{"formula": "rhombohedral ScSnSbTe4", "sg": "R3m", "case": "+1% [0001] uniaxial strain", "xc": "r2SCAN+rVV10", "volume [Å³ per atom]": 31.6}